First-principles data

DD-PBE0 on HSE06 geometries gives a Cl_N center in w-AlN (charge +1, spin 1/2, about Cs symmetry, nucleus: Al with 3 N at 1.85 to 1.87 Å, 1 Cl at 2.46 Å and 2 Al at 2.59 to 2.60 Å, with the most spin) a ²⁷Al C_Q of 10.8 MHz and an atomic spin population (Voronoi partitioning) of 0.312 electrons.
r2SCAN predicts that a Ga atom (neighbours O at 1.89, 1.93, 1.96, 1.96 and 2.00 Å; nearest metal Ga at 2.89 Å; 5.22 Å from the defect) at an O vacancy holding two H (charge +1; as one H on metal and a hydroxyl; the missing O was bonded to 3 Ga; nearest metals Ga at 2.0 Å, Ga at 2.2 Å, Ga at 2.6 Å, Ga at 2.7 Å and Ga at 2.9 Å) in amorphous Ga2O3 (remark: not checked against measurements; a learned potential made the glass; this method's Ga and In couplings were 30 to 70% too small in two measured radicals; the isotropic part lacks core polarization; this form is never the stable one in HSE06) has a ⁶⁹Ga isotropic hyperfine coupling constant of 86.1 MHz, a smallest-magnitude principal value of the ⁶⁹Ga hyperfine tensor of 82.5 MHz, a principal ⁶⁹Ga HFCC (middle in magnitude) of 82.6 MHz and a ⁶⁹Ga hyperfine principal value (largest in magnitude) of 93.3 MHz.
r2SCAN predicts that polar orthorhombic ZrO₂ (space group 29) with cation-site Fe at 6.25% and compensating O vacancies on 1.56% of the O sublattice (unstressed, a single quasi-random Zr₃₀Fe₂O₆₃ supercell, uniform P reversal in which polar and spacer layers trade places) (remark: not checked against measurements) has a ferroelectric switching barrier of 34.3 meV per formula unit, a ΔE between final and initial polarization states, E_final − E_initial, with dopants kept on their original sites of 17.1 meV per formula unit and a P_sp (half the switching charge along c) of 45.3 μC cm⁻².
B2GP-PLYP-D3(BJ)//ωB97X-D3(BJ) gives the gas-phase dissociation Mg(NH2)(OtBu) → Mg(NH2) + OtBu (remark: not checked against measurements) an energy required to break the bond at T = 0 K of 4.23 eV.
RPBE//rev-vdW-DF2 gives the step in which adsorbed CH₂CHC(O)CHCHCHC and adsorbed O react to give adsorbed CH₂CHC(O)CHCCHC and adsorbed OH on Rh(111) (remark: not checked against measurements) a ΔE_r (each adsorbed species calculated separately) of 0.42 eV.
r²SCAN+rVV10 gives a free-standing (010) slab of polar orthorhombic (Pca21) HfO₂ with 6 cation layers (bulk P along [001], 2 surface oxygen per face per 26 Å² cell replaced, each by 2 fluorine atoms) (remark: the same calculation in HSE06 missed its lab check; the k-mesh can miss a band edge) an ionization energy from the bulk VBM averaged over both surfaces of 7.68 eV.
B3LYP-D4/C-PCM with no outer waters gives [Ru(C₅H₅N)(H₂O)₅]3+ (solvent: water) (octahedral, doublet, ligand bound by 1 ring N; ligand, in any protonation state: pyridine) a r(Ru–N_ring) of 2.058 Å, a distance from Ru to the nearest coordinated water oxygen of 2.029 Å and a longest Ru–O(H2O) bond of 2.131 Å.
CCSD(T)//ωB97X-D3(BJ) predicts that the dissociative (e,2e) ionization of gas-phase Ni(NH₃) to Ni⁺ and neutral NH₃ (remark: not checked against measurements; a ground state's spin is unsure) has a thermochemical threshold E_th(0 K) of 8.39 eV.
transition-state theory on HSE06-D3(BJ)//r²SCAN+rVV10 predicts that the reaction CH3S* + H* → MeSH at a full inhibitor layer of methanethiol (bound by MeSH + OH* → CH3S* + H2O; 4.5 per nm²) on amorphous Al2O3 with 7.2 OH per nm² (1.11 nm² cell) (remark: r2SCAN+rVV10 missed its lab check on layers' densities and losses; an unconfirmed saddle; one patch of a glass that a learned potential made; the slab has a lower form; with estimated vibrations) has a log₁₀ of the net reaction rate per surface site (s⁻¹) at 150 °C, side reactions ignored of -3.7, a log₁₀ of the net reaction rate per surface site (s⁻¹) at 250 °C, side reactions ignored of 0.3, a log₁₀ of the net reaction rate per surface site (s⁻¹) at 350 °C, side reactions ignored of 2.9 and a log₁₀ of the net reaction rate per surface site (s⁻¹) at 450 °C, side reactions ignored of 4.8.
r2SCAN predicts that an O atom (bonded to 2 In and 1 Ga; 2.38 Å from the defect) at an O vacancy (charge 0; the missing O was bonded to 1 In, 2 Ga and 1 Zn; nearest metals Zn at 1.5 Å, Ga at 1.7 Å, Ga at 2.3 Å, In at 2.4 Å and Ga at 3.7 Å) in amorphous InGaZnO₄ with a low mass density of 5.53 g cm⁻³ (remark: not checked against measurements; a learned potential made the glass; with the core hole its sign may differ) has an initial-state O 1s core-level shift (CLS) from the mean O binding energy in the defect-free film of 0.15 eV and an initial-state O 1s core-level shift (CLS) from the same atom's binding energy in the pristine structure of 0.45 eV.
HSE06-D3(BJ)//r²SCAN+rVV10 gives bis(ethylcyclopentadienyl)ruthenium adsorbed on a full inhibitor layer of CF3COOH (bound by CF3COOH + OH* → C2O2F3* + H2O; 3.4 per nm²) on a-SiO₂ (4.1 OH/nm²) (supercell area of 1.45 nm²) (remark: not checked against measurements; crowded by its periodic images; one patch of a glass that a learned potential made; the slab has a lower form) a non-dissociative adsorption energy (negative if bound) of -0.68 eV.
ωB97M-V/SMD//B3LYP-D4 predicts that the HF-promoted aqueous hydrolysis of Si(OH)₃-F at the Si-F bond (1 M etchant, 3 more waters treated explicitly, associative channel) (remark: this method missed its lab check; the change with temperature is unreliable) has a ΔG‡(80 °C, largest rise from reactants or any earlier minimum) of 87.2 kJ/mol and a log10 of the per-bond transition state theory rate in s⁻¹ at 80 °C in 1 M etchant of 0.0.
PBEsol + harmonic transition-state theory on rescaled r²SCAN geometries and vibrations predicts that an extra O atom in amorphous Ti37Al27C36 (mean over cells, no tunneling) (remark: not checked against measurements; the glass itself settled at a site, which makes this unsure; a site's energy may be too low, if the glass itself settled; a most stable site has a host atom moved to another place, and a lower one may have been missed; for H in metallic glasses such barriers are mostly above the measured ones; a learned potential made the glass; may be off by several orders of magnitude) has a log₁₀ D (D in m²/s) at 25 °C of -30.4, a log₁₀ D (D in m²/s) at 100 °C of -25.7 and a log₁₀ D (D in m²/s) at 400 °C of -17.2.
r²SCAN+rVV10 predicts that the removal of one surface atom as PtI2(g) on initially bare Pt(111), after adsorbing 3.7 I per nm² (0.80 nm² cell) (remark: not checked against measurements; an upper bound) has an E_removal (easiest site found, any ligands from the surface) of 6.59 eV.
RPBE//r²SCAN+rVV10 gives the reaction ZnEt2 → ZnEt* + Et* (dissociative adsorption) on bare Mo(110) surface (surface supercell of 1.12 nm²) (remark: r2SCAN+rVV10 missed its lab check on barriers; the saddle may be that of another motion) a transition-state energy relative to the adsorbed state of -0.05 eV, a relative energy of the transition state (zero = separated reactants) of -0.40 eV, a reverse barrier height E_b,rev of 0.69 eV and an energetic span of the reaction path (largest rise from any state to a later one) of 0.00 eV.
PBEsol predicts that rock-salt Al₀.₆₇Sc₀.₃₃N co-doped with 4.17 at.% Zn and 4.17 at.% Ti (cation basis) (fully relaxed, single Al₂₈Sc₁₆Ti₂Zn₂N₄₈ SQS) (remark: the same calculation in r2SCAN+rVV10 missed its lab check) has a relative energy (wurtzite phase = 0) of 21.1 meV per formula unit.